formula  symmetry  case  theory  remark  result
Ge(100)-(2×1), with one H on each dimer atom  -  etch step (*Ge)2(*GeH)Ge(CH3) + HCl(g) → (*Ge)2GeCl(CH3) + *GeH2 (HCl breaking the Ge-Ge dimer bond), 1.28 nm² cell  RPBE//r2SCAN+rVV10  not checked against measurements  adsorption energy of the pre-reaction complex (negative if exothermic) 0.06 eV; product energy relative to the separated reactants 0.28 eV
wurtzite gallium(III) nitride  -  Ag interstitial defect, charge +2, spin 1/2, about Cs symmetry, nucleus: N with 3 Ga at 1.90 to 2.01 Å and 1 Ag at 2.07 Å, with the most spin  DD-PBE0 on HSE06 geometries  -  a_iso(¹⁴N) 23.4 MHz; ¹⁴N anisotropic hyperfine constant b (A∥ = a + 2b) 28.7 MHz; quadrupolar coupling constant C_Q for nitrogen-14 3.85 MHz; Voronoi atomic spin population ρ 0.589 electrons
the reactant complex of the gas-phase protolysis RuCl2(CO)3 + HI → RuClI(CO)3 + HCl  -  singlet  ωB97M-V//ωB97X-D3(BJ)  not checked against measurements  ΔH(298 K) relative to separated reactants -68.5 kJ/mol
a-SiC:H with 42 at.% H (modeled as Si40C44H60)  -  reaction Si-H + H2S → Si-SH + H2 of one molecule with one Si-H bond, at one 1.49 Å bond picked as typical, with the attacked Si bonded to 2 H and 2 C, and the leaving H to 1 Si, at the transition state  r2SCAN+rVV10  the glass is a bond-switching model  partial charge of the attacked silicon from Bader analysis 2.66 e; Bader charge on the leaving H atom -0.46 e; Bader charge of the sulfur from the molecule -0.47 e; QTAIM charge of the transferred H atom 0.17 e
silicon (100) surface (2×1) whose dimers each carry one hydrogen atom and one OH group, with all the groups on the same side of the row  -  surface Si atom (bonded to O and 2 Si, and to Cl of the adsorbate; 1.5 Å below the adsorbate-free surface's top heavy atom) beside reacted PCl3 (split into Cl2P (on Si) and Cl (on Si)), at a coverage of 0.85/nm²  r2SCAN on r2SCAN+rVV10 geometries  the surface is metastable, as it has a lower form; other products may be lower  Bader atomic charge q(Si) in the electronic ground state 1.26 e; final-state Bader charge of Si, including the core-hole charge 0.56 e
zircon (ZrSiO4)  -  Cu atom occupying a Zr lattice site  DFT (r2SCAN)  -  Bader charge of the Cu atom in charge state +1 1.55 e; Bader charge of the Cu atom in charge state -1 1.55 e; Bader charge of the Cu atom in charge state -2 1.38 e; Bader charge of the Cu atom in charge state -3 0.84 e
reaction Co(tmeda)Cl2* → Co(tmeda)Cl* + Cl* on Si-terminated CoSi2(111)  -  tmeda: tetramethylethylenediamine  rev-vdW-DF2  this method missed its lab check  forward activation barrier from the adsorbed reactant 0.09 eV; saddle-point energy with respect to the gaseous reactant -2.26 eV
amorphous In-Ga-Zn oxide (In:Ga:Zn = 2:1:2)  -  O atom (neighbours Zn at 1.99 Å (which has 4 O), In at 2.06 Å (5 O), In at 2.14 Å (6 O)), defect-free, quenched sample 4, 1 eV broadening, energy scale calibrated to ZnO's measured peak  r2SCAN with half a core hole  such values missed their lab check; a learned potential made the glass  oxygen K-edge XAS onset (0.25 Mb cross-section threshold) 530.99 eV; O K-edge XAS centroid (528–548 eV) 538.30 eV; O K-edge XANES peak energy (peak 1 of 5) 532.6 eV; E_peak (O K-edge XAS, 2nd of 5 peaks) 534.4 eV; energy of the 3rd of 5 peaks in the O K-edge XAS spectrum 536.2 eV; position of the 4th of 5 absorption peaks at the O K edge 538.5 eV
reaction HOCl + Si(SiH3)4 → HCl + Si(SiH3)3(OSiH3) in aqueous solution  -  un-ionized molecules at 1 M in pure water, without explicit solvation  ωB97M-V/SMD//B3LYP-D4  checked against only a few measurements  Gibbs free energy of reaction at 25 °C -380.1 kJ/mol; electronic energy change of the reaction -383.2 kJ/mol
Re_2 cluster on the bare (0001) surface of θ-TaN with Ta as the outermost layer  -  most stable configuration found, no reaction with the surface  r2SCAN+rVV10  this method missed its lab check; the program warned about an electronic state; the slab's magnetism may be an artefact  energy gain per atom on clustering of isolated adatoms (positive if clustering is favourable) -0.04 eV; E_(N−1) + E_1 − E_N (adsorbed clusters and isolated adatom) -0.09 eV; formation energy per atom relative to the bulk metal 1.06 eV; average energy per atom needed to remove all atoms of the cluster from the surface to vacuum as free atoms 6.90 eV
H-for-Ti substitution at one site 2.2 Å below the TiN(100) surface  -  H in a side position in the vacancy, including vacancy formation  BEEF-vdW on rescaled rev-vdW-DF2 geometries  the same calculation in rev-vdW-DF2 missed its lab check on pure metals  substitutional formation energy of H on the Ti site relative to ½ H2(g) and bulk Ti 3.04 eV
cubic yttria  Ia-3, No. 206  complex of a F atom occupying an O lattice site and a Si atom occupying an Y lattice site, charge -2, on the Y site with 6 O at 2.25 to 2.33 Å, atom: F with 3 Y at 2.19 to 2.39 Å and 4 O at 2.69 to 2.76 Å, part of the defect  DFT (r2SCAN)  -  ground-state q_Bader(F) -0.86 e